Simulation summary

Compound	Space group	System	Theory	Remark	Calculated energy of the lowest unoccupied state relative to the highest occupied state [eV]
In₂GaPAs₂	P3m1	P_Ga× (next to 3 As and 1 P), supercell size: 48 atoms	r²SCAN	-	0.000
In₆PAs₅	R3	As_In× (site 4 of 4), supercell size: 48 atoms	PBEsol	-	0.000
alpha-PbO2	Pbcn	-	r2SCANh	doubtful: the cell isn't fully relaxed	0.049
In₂Ga₂AsSb₃	Amm2	-	HSE06	-	0.021
Sn3Ge3Si	Cm	neutral H interstitial, 42-atom cell	r²SCAN	-	0.000
Eu₂H₃Br	P3̄m1	-	PBEsol	-	0.000
Sn₂TiO₄	P4₂/mbc	As_Ti, 1/4 substitution	DD-r2SCANH	-	0.000
Ga4N2PAs	Amm2	-	HSE06	-	0.044